Computed values

RbNaCdO2(0 0 1) surface in C2/c, no. 15, d_slab = 9.6 Å; PBEsol; conduction band minimum below the vacuum level 2.20 eV
Hf2Co2Au(1 0 0) surface in P4/mbm, no. 127, d_slab = 10.4 Å; HLE17; mean density of states in a window of roughly ±0.2 eV centred on E_F 0.944 states/eV per atom
ordered TiV4Ge0.5Si2.5 in P1, no. 1, neutral interstitial hydrogen, cell size N_atoms = 32; r²SCAN; max. displacement of host atoms 0.068 Å
RbCdGeAs2(0 1 0) surface in P-1, no. 2, d_slab = 15.6 Å; r²SCAN; surface energy per unit area 0.31 J/m2
Al7SiP6As2 in P1, no. 1, near configuration; r²SCAN; minimum Si–Si separation 3.733 Å
V5As3 in C2/c, P substituting for As (next to 2 As and 8 V), 1 in 12; r²SCAN; mean density of states in a window of roughly ±0.4 eV centred on E_F 0.721 states/eV per atom
ordered Pb2BiI0.25Br0.75 in R-3m, no. 166; PBEsol; ΔE_f -0.31 eV per atom
La2ZnCrO6(11-20) surface in R-3, no. 148, d_slab = 5.5 Å; PBEsol; magnetic moment per atom 0.20 μB/atom
CrRu2Zn in P4/mmm, neutral O interstitial, 32-atom cell; MVS; mean density of states in a window of roughly ±0.4 eV centred on E_F 0.843 states/eV per atom
NaAg3ZrSeS3 in R3m, no. 160; r2SCAN+rVV10; ΔE_f -0.87 eV per atom
TaPd2 in Immm, Cu substituting for Pd, 1 in 18; r²SCAN; mean density of states in a window of roughly ±0.4 eV centred on E_F 0.545 states/eV per atom
TlIn3Sc4O8 in Pm, no. 6; PBEsol (remark: doubtful); hole effective mass (harmonic mean over directions) 0.861 m0
Mg3Ir2PtIn3 in P-62m, no. 189, neutral interstitial nitrogen, cell size N_atoms = 27; r2SCAN+SOC; mean density of states in a window of roughly ±0.4 eV centred on E_F 0.403 states/eV per atom
Sr2In in P31m, no. 157; PBEsol; mean density of states in a window of roughly ±0.4 eV centred on E_F 0.944 states/eV per atom
KHS in Cmcm, no. 63, phosphorus atom occupying a sulfur lattice site, on 1 of 8 sublattice sites; PBEsol+D3(BJ) (remark: doubtful: it includes the strain energy of another functional's geometry); substitutional energy 3.13 eV
rutile SnO2, zirconium atom occupying a tin lattice site, on 1 of 16 sublattice sites; HSE06; calculated largest E_g near the Fermi energy 3.147 eV; calculated energy gap between occupied and unoccupied states 3.147 eV [expt.: undoped SnO2 (P42/mnm): band gap = 3.5 eV (approximate)]